| Crystal | System | Method | Remark | Result |
|---|---|---|---|---|
| α-AlF₃(011̄2) carrying one AlF₃ adspecies | ligand transfer F* + AlCl(CH3)2 → CH3* + AlFCl(CH3), which hands CH3 to the added Al atom (originally bonded to 5 F), 1.92 nm² slab cell | rev-vdW-DF2//r²SCAN+rVV10 | not checked against measurements | adsorption energy before reaction (negative if bound) -1.96 eV; reaction energy at infinite separation of both reactants and products -0.21 eV; reaction energy with products still adsorbed, relative to the separated reactants -0.40 eV; energy change on desorption of the gaseous product 0.19 eV |
| α-cristobalite SiO₂(101) surface with a coverage of 4.9 F/nm² | etch step (*O)SiF3 + CF4(g) → *OCF3 + SiF4(g) (CF4 breaking the last Si-O back bond; once the site has reacted with 2 HF), A_cell = 1.63 nm² | r²SCAN+rVV10 | not checked against measurements | reactant adsorption energy (negative if bound) -0.24 eV; energy of reaction for infinitely separated reactants and products -0.04 eV; relative energy of the adsorbed product state (separated reactants = 0) -0.31 eV; E_des of the gaseous product 0.27 eV |
| bare β-Si3N4(0001) | etch step NF3(g) → 3 F (each on 1 Si) + N (on 1 N), with the surface's Si-N parted (NF3 breaking its N-F bond), 1.50 nm² cell | RPBE//r²SCAN+rVV10 | not checked against measurements; the surface is metastable, as it has a lower form | reactant adsorption energy (negative if bound) 0.13 eV; E(product) − E(separated reactants) -11.79 eV |
| Si(001)-2×1 with H background coverage around the reaction site and one C atom just beneath that site | reaction Ge2H6(g) → GeH3* + GeH3* (dissociative adsorption) at the two atoms of one dimer (bare Si and bare Si), in-plane supercell area 2.36 nm² | RPBE//r²SCAN+rVV10 | not checked against measurements | adsorption energy before reaction (negative if bound) 0.05 eV; energy of the product relative to the separated reactants -1.75 eV |